Calculated properties

gaseous Rh(acac)(chd)⁻, doublet, anion of: (acetylacetonato)(1,3-cyclohexadiene)rhodium by ωB97X-D3(BJ) -> largest O-Rh-chd angle 143 degrees